Compound & Case & Functional & Remark & Thermodynamic threshold energy at 0 K [eV] \\
\hline
the gas-phase dissociative electron attachment e⁻ + Co(PF3)3 → Co(PF3)2 + PF3⁻ & - & B2GP-PLYP-D3(BJ)//ωB97X-D3(BJ) & not checked against measurements; the double hybrid and the other functionals disagree; spin-contaminated; an electronic state is unsure & 3.17 \\
the gas-phase dissociative ionization e⁻ + NiCl2(OMe2) → NiCl(OMe2)⁺ + Cl + 2 e⁻ & - & B2GP-PLYP-D3(BJ)//ωB97X-D3(BJ) & not checked against measurements & 10.93 \\
gas-phase dissociative electron attachment e⁻ + HfCpCl3 → HfCl3 + Cp⁻ & - & ωB97M-V//ωB97X-D3(BJ) & not checked against measurements & 2.77 \\
the gas-phase dissociative ionization e⁻ + VO2Cl → VOCl + O⁺ + 2 e⁻ & - & B2GP-PLYP-D3(BJ)//ωB97X-D3(BJ) & not checked against measurements & 19.79 \\
gas-phase dissociative electron attachment e⁻ + Ge(allyl)Me3 → GeMe3 + allyl⁻ & - & B2GP-PLYP-D3(BJ)//ωB97X-D3(BJ) & not checked against measurements & 2.36 \\
gas-phase dissociative electron attachment e⁻ + ZnF(acac) → Zn(acac) + F⁻ & acac: acetylacetonato & B2GP-PLYP-D3(BJ)//ωB97X-D3(BJ) & not checked against measurements & 1.94 \\
the gas-phase dissociative ionization e⁻ + SnMe3Cl → SnMe3⁺ + Cl + 2 e⁻ & - & B2GP-PLYP-D3(BJ)//ωB97X-D3(BJ) & not checked against measurements & 10.53 \\
gas-phase ion-pair formation e⁻ + Ga(tBu)2 → Ga(tBu)⁺ + tBu⁻ + e⁻ & - & ωB97M-V//ωB97X-D3(BJ) & not checked against measurements & 7.88 \\
electron-impact fragmentation of CH$_3$CHF$_2$ gas into the positive ion CHF$_2$⁺ and the negative ion CH$_3$⁻ & parent molecule: 1,1-difluoroethane & CCSD(T)//ωB97X-D3(BJ) & not checked against measurements & 12.73 \\
gas-phase dissociative electron attachment e⁻ + GeMe3(NSi2H6) → GeMe2(NSi2H6) + CH3⁻ & - & r2SCAN-D4//ωB97X-D3(BJ) & not checked against measurements & 3.26 \\
the gas-phase dissociative electron attachment e⁻ + W(CO)5(N2) → W(CO)4(N2)⁻ + CO & - & ωB97M-V//ωB97X-D3(BJ) & not checked against measurements & -0.04 \\
gas-phase EI fragmentation ReO(OH) + e⁻ → [Re(OH)]⁺ + O + 2e⁻ & - & PBE0-D3(BJ)//ωB97X-D3(BJ) & not checked against measurements & 14.22 \\
gas-phase negative ion formation via e⁻ + BCl(OH$_2$) → B(OH$_2$) + Cl⁻ & - & PBE0-D3(BJ)//ωB97X-D3(BJ) & not checked against measurements & 1.51 \\
gas-phase dissociative electron attachment e⁻ + HSCH2CH2SH → CH2CH2SH⁻ (as loosely held pieces) + SH & parent molecule: 1,2-ethanedithiol & PBE0-D3(BJ)//ωB97X-D3(BJ) & not checked against measurements & 1.28 \\
the gas-phase dissociative electron attachment e⁻ + triaz → (CH3)2CHNNN⁻ + iPr & parent molecule: the neutral radical of the 1,3-diisopropyltriazenido ligand & ωB97M-V//ωB97X-D3(BJ) & not checked against measurements & 0.61 \\
reaction GeF$_4$(OH$_2$)(g) + e⁻ → GeF$_3$(OH$_2$)⁻(g, weakly bound fragment complex) + F(g) & - & PBE0-D3(BJ)//ωB97X-D3(BJ) & not checked against measurements & 1.16 \\
gas-phase electron-impact dissociative ionization W(CO)$_4$(PH$_3$) + e⁻ → PH$_3$⁺ + W(CO)$_4$ + 2e⁻ & - & B2GP-PLYP-D3(BJ)//ωB97X-D3(BJ) & not checked against measurements & 11.47 \\
gas-phase dissociative ionization e⁻ + Si(OMe)3(O2CH) → Si(OMe)2(O2CH) + OCH3⁺ (rearranged) + 2 e⁻ & - & r2SCAN-D4//ωB97X-D3(BJ) & not checked against measurements & 12.13 \\
gas-phase negative ion formation via e⁻ + ZnFBr → ZnF + Br⁻ & - & PBE0-D3(BJ)//ωB97X-D3(BJ) & not checked against measurements & 0.54 \\
the gas-phase ion-pair formation e⁻ + Cr(PF3) → Cr⁺ + PF3⁻ + e⁻ & - & PBE0-D3(BJ)//ωB97X-D3(BJ) & not checked against measurements & 7.38 \\
gas-phase dissociative ionization e⁻ + FeCp(NH2) → FeCp + NH2⁺ + 2 e⁻ & - & ωB97M-V//ωB97X-D3(BJ) & not checked against measurements; a ground state's spin is unsure & 14.88 \\
gas-phase dissociative electron attachment e⁻ + Si(OMe)2(OtBu) → Si(OMe)(OtBu) + OCH3⁻ & - & B2GP-PLYP-D3(BJ)//ωB97X-D3(BJ) & not checked against measurements & 1.38 \\
gas-phase negative ion formation via e⁻ + SiH$_3$(CF$_3$) → SiH$_2$(CF$_3$) + H⁻ & - & CCSD(T)//ωB97X-D3(BJ) & not checked against measurements & 3.24 \\
gas-phase EI fragmentation MgHCl + e⁻ → [MgCl]⁺ + H + 2e⁻ & - & CCSD(T)//ωB97X-D3(BJ) & not checked against measurements & 10.65 \\
the gas-phase dissociative electron attachment e⁻ + BCl2(OSiH3) → BCl(OSiH3) + Cl⁻ & - & PBE0-D3(BJ)//ωB97X-D3(BJ) & not checked against measurements & 1.54 \\
reaction NClBr$_2$(g) + e⁻ → NBr$_2$⁺(g) + Cl⁻(g) + e⁻ & - & B2GP-PLYP-D3(BJ)//ωB97X-D3(BJ) & not checked against measurements & 7.52 \\
the gas-phase dissociative electron attachment e⁻ + ZrO2 → ZrO⁻ + O & - & CCSD(T)//ωB97X-D3(BJ) & not checked against measurements & 5.23 \\
gas-phase dissociative ionization e⁻ + Zr(vinyl)(OMe)3 → Zr(OMe)3 + C2H3⁺ + 2 e⁻ & - & r2SCAN-D4//ωB97X-D3(BJ) & not checked against measurements & 11.93 \\
the gas-phase ion-pair formation e⁻ + ScEtCl2 → ScCl2⁻ + C2H5⁺ + e⁻ & - & r2SCAN-D4//ωB97X-D3(BJ) & not checked against measurements & 9.66 \\
gas-phase EI fragmentation GeH(OH)$_3$ + e⁻ → [Ge(OH)$_3$]⁺ + H + 2e⁻ & - & CCSD(T)//ωB97X-D3(BJ) & not checked against measurements & 11.22 \\
the gas-phase ion-pair formation e⁻ + Mo(CO)2(PH3) → Mo(CO)2⁻ + PH3⁺ + e⁻ & - & CCSD(T)//ωB97X-D3(BJ) & not checked against measurements; some of this molecule's thresholds have a large triples correction & 10.33 \\
gas-phase dissociative ionization e⁻ + BMe2(OCH2CF3) → BMe2 + OCH2CF3⁺ (rearranged) + 2 e⁻ & - & r2SCAN-D4//ωB97X-D3(BJ) & not checked against measurements & 13.50 \\